{"compound": "amorphous In-Ga-Zn oxide (In:Ga:Zn = 3:1:1)", "system": "In atom (bonded to 5 O at 2.06 to 2.19 Å), defect-free, quenched sample 3", "method": "LAK on r²SCAN geometries", "remark": "such values missed their lab check, which had only other elements; a learned potential made the glass", "¹¹⁵In C_Q [MHz]": 90}
{"compound": "α-Al2O3", "system": "hydrogen interstitial (H_i), in the lowest form on its migration path", "method": "DFT (PBEsol)", "remark": "not checked against measurements", "charge-state +1 relaxation volume, Fermi level pinned to the valence band edge [Å³]": 3.0, "relaxation volume in charge state +1 with the Fermi level at the conduction band minimum [Å³]": 11.2}
{"compound": "amorphous oxide of In and Ga in the atomic ratio 3:1", "system": "O atom (of a hydroxyl; neighbours Ga at 1.91 Å (which has 4 O), In at 2.22 Å (6 O), In at 2.27 Å (6 O); H at 0.994 Å; 0.99 Å from the defect) at interstitial H (charge +1; as a hydroxyl; nearest metals Ga at 2.3 Å, In at 2.6 Å, In at 2.8 Å, In at 3.0 Å and In at 3.0 Å), 1 eV broadening, energy scale calibrated to ZnO's measured peak", "method": "r²SCAN with half a core hole", "remark": "not checked against measurements; a learned potential made the glass", "σ_peak of the O K-edge absorption (single peak) [Mb]": 1.71}
{"compound": "the reaction cyclo[CH2CH2CH2CH2CH]* → cyclo[CH2CH2CH2CHCH]* + H* on Al/Sc-terminated Al3Sc(111)", "method": "harmonic transition-state theory on optB88-vdW//rev-vdW-DF2", "remark": "the same calculation in rev-vdW-DF2 missed its lab check on barriers", "200 °C forward rate constant, log10(k/s⁻¹)": 7.9, "300 °C forward rate constant, log10(k/s⁻¹)": 8.8, "400 °C forward rate constant, log10(k/s⁻¹)": 9.5, "log10 of the reverse reaction rate per site in s⁻¹ at unit coverages and 300 °C": 7.9}
{"compound": "hydrogenated a-SiCN containing 39 atom % H (Si36N22C28H54 supercell)", "system": "reaction Si-H + HBr → Si-Br + H2 of one molecule with one Si-H bond, at one 1.5 Å bond picked for a low transition state, with the attacked Si bonded to 1 H, 2 N and 1 C, and the leaving H to 1 Si, in the product", "method": "r²SCAN+rVV10", "remark": "the glass is a bond-switching model", "Bader charge on Si at the site of attack [e]": 2.92, "partial charge (Bader) on the molecule's Br [e]": -0.72}
{"compound": "gaseous InMe2(NHMe)", "system": "name: dimethyl(methylamido)indium", "method": "CCSD(T)//ωB97X-D3(BJ)", "remark": "not checked against measurements", "vertical IE [eV]": 8.07, "IP_ad [eV]": 7.47, "EA (adiabatic) [eV]": 0.24, "vertical detachment energy of the anion [eV]": 0.96}
{"compound": "gaseous WCl5(NHMe2)", "system": "name: pentachloro(dimethylamine)tungsten", "method": "binary-encounter-Bethe (BEB) theory on Hartree-Fock orbitals with an ωB97M-V threshold", "remark": "not checked against measurements; its ionization threshold is unsure; Hartree-Fock's electronic state may differ from DFT's", "peak value of the total electron ionisation cross-section Q_ion [Å²]": 26.4, "energy of the electron-impact ionisation cross-section maximum [eV]": 74}
{"compound": "beta-Si3N4", "space_group": "P63/m", "system": "Si on N's site next to a vacancy of N, on the N site with 3 Si neighbours at a mean 1.73 Å and the N site with 3 Si neighbours at a mean 1.74 Å, net spin 0 μB at charge 0 and 1 μB at charge -1, in a metastable form at charge -1", "method": "hybrid DFT (HSE06)", "remark": "one charge is never the lowest (negative U); such energies were too low in their lab check", "Eem for electron capture at q = 0 (vertical, if radiative) [eV]": 1.28, "vertical optical ionization energy, electron to the conduction band, initial charge state -1 [eV]": 2.77, "photon energy of vertical emission on hole capture at charge -1, if radiative [eV]": 3.00, "vertical excitation energy from the VBM to the defect level, initial charge state 0 [eV]": 4.49}
{"compound": "the gas-phase reaction HfF4(py) → HfF4 + pyridine", "system": "py: pyridine", "method": "r²SCAN-D4//PBE0-D3(BJ)", "remark": "not checked against measurements", "bond dissociation enthalpy at 298 K [kJ mol⁻¹]": 105.7}
{"compound": "HF-assisted [GeF4-F]⁻ + H2O reaction (Ge–F bond cleavage, aqueous)", "system": "3 further explicit waters, etchant at 1 mol/L, associative path", "method": "PBE0-D3(BJ)/SMD//B3LYP-D4", "remark": "this method missed its lab check", "G_rel of the reactant complex (RC) at 25 °C, with the infinitely separated reactants set to zero [kJ mol⁻¹]": 26.1, "relative Gibbs energy of TS1 (Ge-O formation, 25 °C, separated reactants taken as zero) [kJ mol⁻¹]": 34.5, "G(adduct intermediate) − G(separated reactants) at 25 °C [kJ mol⁻¹]": -12.6, "G_rel of the second TS (Ge–F bond rupture with 4 H transfers, 25 °C, isolated reactants = 0) [kJ mol⁻¹]": 44.1, "G_rel of the product complex (25 °C, reference: infinitely separated reactants) [kJ mol⁻¹]": 25.3}
{"compound": "low-density amorphous InGaZnO4 (4.75 g/cm³)", "system": "Ga atom (neighbours O at 1.82, 1.82 and 1.88 Å; nearest metal In at 3.14 Å; 1.74 Å from the defect) with the most spin in its sphere at an O vacancy (charge +1; the missing O was bonded to 2 In and 1 Ga; nearest metals Ga at 1.7 Å, In at 2.3 Å, In at 2.3 Å, Ga at 3.3 Å and Zn at 3.3 Å)", "method": "DFT (r2SCAN)", "remark": "a learned potential made the glass; this form is never the stable one in HSE06", "atomic s spin population ρs in the PAW sphere [electrons]": 0.100, "p-projected spin density integrated over the atomic PAW sphere [electrons]": 0.085, "nd↑ − nd↓ in the atom's PAW sphere [electrons]": 0.005}
{"compound": "CCHCHCO* fragmentation step giving CHCHC* + CO* on an Rh(211) slab", "method": "optB88-vdW//rev-vdW-DF2", "remark": "not checked against measurements", "ΔE of reaction with adsorbates at infinite separation [eV]": -1.05}
{"compound": "gaseous AlH3(NMe3)⁺", "system": "doublet, cation of: trihydrido(trimethylamine)aluminium", "method": "ωB97X-D3(BJ)", "E_ZPE [eV]": 3.881}
{"compound": "antipolar Pbca-Hf0.5Zr0.5O2 with 12.5% of the host cations replaced by antimony and 3.12% of the oxygen sites left vacant to compensate", "system": "stress-free, one quasi-random Hf14Zr14Sb4O62 cell", "method": "DFT (LDA)", "remark": "not checked against measurements", "computed bandgap (counting any defect levels) [eV]": 2.11}
{"compound": "amorphous SiO2 with a surface OH density of 4.1 nm⁻²", "system": "etch step (*O)2SiF2 + CH2F2(g) → (*O)SiF3 + *OCH2F (CH2F2 breaking the Si-O back bond; once the site has reacted with 1 HF), at the Si that starts bonded to F at 1.57, F at 1.58, O at 1.60 and O at 1.61 Å, whose 1.61 Å bond breaks, 1.45 nm² cell", "method": "r²SCAN+rVV10", "remark": "one patch of a glass that a learned potential made; one site of one small amorphous model; the surface is metastable, as it has a lower form", "Si-F distance at the transition state (a bond that the reaction forms) [Å]": 1.69, "O-C distance at the transition state (a bond that the reaction forms) [Å]": 2.30, "fluorine–carbon separation in the transition state for the bond that breaks [Å]": 2.26, "silicon–oxygen separation in the transition state for the bond that breaks [Å]": 1.72, "transition-state imaginary frequency ν‡ (lower limit) [cm-1]": 251}
{"compound": "gaseous SiMe2(OEt)", "system": "name: ethoxodimethylsilicon", "method": "binary-encounter-Bethe (BEB) theory on Hartree-Fock orbitals with an ωB97M-V threshold", "remark": "not checked against measurements", "total electron impact ionisation cross-section at 8 eV [Å²]": 0.193, "total electron impact ionisation cross-section at 10 eV [Å²]": 0.570, "total electron impact ionisation cross-section at 12 eV [Å²]": 0.918, "total electron impact ionisation cross-section at 15 eV [Å²]": 2.00, "total electron impact ionisation cross-section at 20 eV [Å²]": 5.43, "total electron impact ionisation cross-section at 30 eV [Å²]": 10.6}
{"compound": "ZB GaAs", "system": "nitrogen interstitial (N_i)", "method": "r²SCAN with HSE06 band edges + a polaron self-interaction correction", "remark": "a lower state may be missing; spin-orbit coupling matters here, and is left out; may be too deep", "acceptor level (0/−1) above Ev [eV]": 0.91, "acceptor level (0/−1) below Ec [eV]": 0.45}
{"compound": "cubic diamond (C)", "system": "hydrogen interstitial neighboring interstitial carbon (H_i–C_i), charge -1, Cs symmetry, local vibrational mode: the 2nd highest of 7 found about its light atoms", "method": "DFT (r2SCAN)", "change in harmonic wavenumber upon deuteration at the defect's H site [cm-1]": -8.7, "harmonic isotopic frequency ratio ω_H/ωD (D substituted for the H atom of the defect)": 1.005, "harmonic isotope shift ν(¹³C) − ν(¹²C) for substitution of the defect C atom [cm-1]": -23.1, "harmonic isotope shift ν(¹³C) − ν(¹²C) for one C neighbor 1.31 Å from the defect's C [cm-1]": -36.6}
{"compound": "Si0.5Ge0.5(100)-(2×1), with one H on each dimer atom", "system": "surface Si atom (bonded to 3 Ge, and to O of the adsorbate; 1.2 Å below the adsorbate-free surface's top heavy atom) beside reacted O3 (split into O (on Si) and O2 (on Ge and Si)), coverage 0.82 per nm²", "method": "PBEsol ΔSCF on r²SCAN+rVV10 geometries", "remark": "one random arrangement of the alloy; other products may be lower", "Si 2p3/2 XPS binding energy referred to the vacuum level of the surface before adsorption and calibrated to a single measured peak [eV]": 104.85, "XPS chemical shift of Si 2p3/2 from the substrate component [eV]": 0.77}
{"compound": "polar orthorhombic (Pca21) ZrO2 with Ba on 3.12% of the cation sites and compensating vacancies on 1.56% of the O sites", "system": "(111) film at +2% biaxial strain, one quasi-random Zr31BaO63 cell, uniform polarization reversal with the polar and spacer layers swapping roles", "method": "r²SCAN+rVV10", "VTS per cation [Å³]": 34.80, "computed bandgap (at the transition state) [eV]": 4.25}
{"compound": "diamond cubic Si", "system": "manganese interstitial (Mn_i), charge +1, spin 2, about C3v symmetry, nucleus: Si with 4 Si at 2.35 to 2.36 Å, 4.53 Å from the atom with the most spin, mean of 6 alike", "method": "hybrid DFT (HSE06)", "remark": "the isotropic part lacks core polarization", "²⁹Si HFC Axx (principal value of smallest magnitude) [MHz]": -1.97, "²⁹Si hyperfine parameter A2 (principal values ordered by magnitude) [MHz]": -2.07, "²⁹Si principal hyperfine coupling constant of largest magnitude [MHz]": -2.89}
{"compound": "gas-phase reaction SiF(CH3)3 → Si(CH2)(CH3)2 + HF", "method": "CCSD(T)//PBE0-D3(BJ)", "remark": "not checked against measurements", "heat of reaction, ΔH, at 298 K [kJ mol⁻¹]": 360.8}
{"compound": "bare m-HfO2(-111) surface", "system": "reaction Hf(acnac)* + Hacnac(g) → Hf(acnac)2* + H* (on O) (acnac = 4-iminopent-2-en-2-olate) at a top Hf atom (originally bonded to 6 O), 1.31 nm² cell", "method": "r²SCAN+rVV10", "remark": "not checked against measurements; a state may be metastable", "reaction energy of the ligand uptake step [eV]": -1.63}
{"compound": "hydroxylated monoclinic HfO2(-111), with 2.3 terminal OH and 2.3 bridging OH per nm²", "system": "surface O atom (bonded to Hf, and to Hf of the adsorbate; 0.1 Å above the adsorbate-free surface's top heavy atom) beside the adsorbed product of the step O-H* + O-Hf(OH)3* → (O)2Hf(OH)2* + H2O (earlier: HfCl4 binds at O-H and loses Cl as HCl, then H2O replaces the grafted group's Cl with OH, releasing HCl (three times)), coverage 0.76 per nm²", "method": "HSE06 ΔSCF on r²SCAN+rVV10 geometries", "remark": "its lab check passed, but had no case like this; the product may have lower forms", "O 1s XPS binding energy referred to the vacuum level of the surface before adsorption and calibrated to a single measured peak [eV]": 535.03, "XPS chemical shift of O 1s from the substrate component [eV]": -0.16}